Simulation summary

r²SCAN+SOC run on K₃LiSiO₄ [P2₁/c] finished: valence spin splitting = 0.00 meV, valence spin splitting coefficient α = 0.00 eV Å, conduction spin splitting = 0.00 meV, conduction spin splitting coefficient α = 0.00 eV Å
r²SCAN run on ZnAl₁₄Si [Amm2] finished: plasma frequency = 8.92 eV, rms Fermi velocity = 11.7 ×10⁵ m/s, resistivity times mean free path = 7.75 ×10⁻¹⁶ Ω m², lowest plasma frequency = 8.64 eV, highest plasma frequency = 9.45 eV, resistivity times mean free path along best axis = 7.42 ×10⁻¹⁶ Ω m²
r²SCAN run on SrGaN [P4/nmm] finished: field gradient Vzz (Sr) = 5.42 ×10²¹ V/m², field gradient's asymmetry (Sr) = 0.00, quadrupole coupling size (Sr) = 40.0 MHz, highest NQR line (Sr) = 6.66 MHz, field gradient Vzz (Ga) = -20.9 ×10²¹ V/m², field gradient's asymmetry (Ga) = 0.00
r²SCAN+rVV10 run on LaAuS [R-3m] finished: mean Bader charge (La) = 1.87 e, mean Bader charge (Au) = -0.66 e, mean Bader charge (S) = -1.21 e